Computed values

We ran rev-vdW-DF2 on the band of the Si-O stretch of OH bonded to Si (mixed with the bend of OH bonded to Si; motion of the slab's own bonds; 9 modes per cell) at the reacting site before the step O-H* + Si(nPr)(OMe)3 → O-Si(nPr)(OMe)2* + MeOH on α-cristobalite SiO2(101) with a single-silanol density of 4.9 nm⁻² (slab model with a cell area of 1.6 nm²) and found that its average length of the stretching bonds is 1.645 Å.
When the band of the symmetric N-H stretch of hydrogen-bonded NH2 bonded to Si (one mode per cell) at the reacting site after the step N-H* + Si(nPr)(OMe)3 → N-Si(nPr)(OMe)2* + MeOH on β-Si3N4(0001) covered with NH2 (6.0 nm⁻²) and NH (6.0 nm⁻²) (slab model with a cell area of 1.5 nm²) is calculated with GGA-PBEsol (remark: the product may have lower forms), the average length of the stretching bonds is 1.026 Å.
We ran GGA-PBEsol on the band of the Si-H stretch of SiH bonded to three Si (one mode per cell) at the reacting site after the step SiH2Cl2(g) → SiHCl2* + H* (at an adatom and the nearest rest atom (bare Si and bare Si)) on clean Si(111)-(2×2) adatom surface (slab model with a cell area of 1.5 nm²) (remark: the product may have lower forms) and found that its average length of the stretching bonds is 1.506 Å.
When the band of the Hf-Cl stretch of Cl bonded to Hf (one mode per cell) at the reacting site before the step O-H* + O-HfCl3* → (O)2HfCl2* + HCl (earlier: HfCl4 binds at O-H and loses Cl as HCl) on hydroxylated m-ZrO2(-111) with 4.5 bridging OH/nm² (slab model with a cell area of 1.3 nm²) is calculated with GGA-PBEsol, the average length of the stretching bonds is 2.380 Å.
We ran rev-vdW-DF2 on the band of the O-H stretch of hydrogen-bonded OH bonded to Ga and In (one mode per cell) at the reacting site before the step O-AlCl2* + H2O → O-AlCl(OH)* + HCl (earlier: AlCl3 monomer binds at O-H and loses Cl as HCl) on a-InGaZnO4 (6.9 OH/nm²) (slab model with a cell area of 1.2 nm²) (remark: one small patch, and a learned potential made the glass) and found that its average length of the stretching bonds is 0.997 Å.
When the band of the C-C stretch of CH3 bonded to C (mixed with the rock of CH3 bonded to C; skeletal bend at S bonded to C and two Hf; the higher in wavenumber of 2 such; one mode per cell) at the reacting site after the step OH* + EtSH → SEt* + H2O on hydroxylated monoclinic HfO2(-111) with terminal and bridging OH densities of 2.3 and 2.3 nm⁻² respectively (slab model with a cell area of 1.3 nm²) is calculated with r2SCAN+rVV10 (remark: the product may have lower forms), the average length of the stretching bonds is 1.519 Å, the bond-parallel Cartesian force constant k∥ between the two bonded atoms is 18.8 eV/Å² and the band composition (share of the assigned motion) is 49 %.
We ran rev-vdW-DF2 on the band of the S-H stretch of hydrogen-bonded SH2 bonded to Zn (the higher in wavenumber of 2 such; one mode per cell) at the reacting site before the step S-H* + MoO2Cl2 → S-MoO2Cl* + HCl on mixed adlayer of H2S, SH and H on sphalerite-structure ZnS(110), formed by adsorbing one molecule per top-layer Zn and dissociating a third of the molecules (slab model with a cell area of 1.2 nm²) and found that its average length of the stretching bonds is 1.391 Å.
We ran r2SCAN+rVV10 on the band of the antisymmetric Rh-C stretch of C bonded to O and three Rh (mixed with the skeletal bend at C bonded to O and three Rh; one mode per cell) at the reacting site after the step Ni(CO)4 → Ni(CO)3* + CO* on clean Rh(111) surface (slab model with a cell area of 1.0 nm²) (remark: the product may have lower forms) and found that its average length of the stretching bonds is 2.058 Å, its bond-parallel Cartesian force constant k∥ between the two bonded atoms is 3.1 eV/Å² and its band composition (share of the assigned motion) is 60 %.
We ran r2SCAN+rVV10 on the band of the O-H stretch of hydrogen-bonded OH bonded to two Al (one mode per cell) at the reacting site after the step O-H* + O-Hf(OH)3* → (O)2Hf(OH)2* + H2O (earlier: HfCl4 binds at O-H and loses Cl as HCl, then H2O replaces the grafted group's Cl with OH, releasing HCl (three times)) on hydroxyl-terminated α-Al2O3(0001) (15.3 μ-OH/nm²) (slab model with a cell area of 1.4 nm²) (remark: the product may have lower forms) and found that its average length of the stretching bonds is 0.976 Å, its bond-parallel Cartesian force constant k∥ between the two bonded atoms is 42.4 eV/Å² and its H···O hydrogen-bond length is 1.99 Å.
We ran rev-vdW-DF2 on the band of the O-H stretch of OH bonded to three Mo (one mode per cell) at the reacting site after the step H2O → OH* + H* (H2O dissociates at a bond to H) on O/Mo(110) (2×1), 0.5 ML in threefold hollow sites (slab model with a cell area of 1.1 nm²) (remark: the product may have lower forms) and found that its average length of the stretching bonds is 0.981 Å.
When the band of the Ir-H stretch of IrH bonded to 9 Ir and Si (one mode per cell) at the reacting site before the step SiH3* → SiH2* + H* (earlier: SiH4 dissociates at its bond to H) on clean Ir(111) surface (slab model with a cell area of 1.0 nm²) is calculated with r2SCAN+rVV10 (remark: one H had left the Si atom beforehand, which the equation doesn't show), the average length of the stretching bonds is 1.609 Å and the bond-parallel Cartesian force constant k∥ between the two bonded atoms is 14.2 eV/Å².
We ran r2SCAN+rVV10 on the band of the antisymmetric Zn-O stretch of O bonded to four Zn (8 modes per cell) on fluorinated wurtzite ZnO(10-10), with 11.9 F per nm² (slab model with a cell area of 1.3 nm²) and found that its average length of the stretching bonds is 1.965 Å and its bond-parallel Cartesian force constant k∥ between the two bonded atoms is 6.3 eV/Å².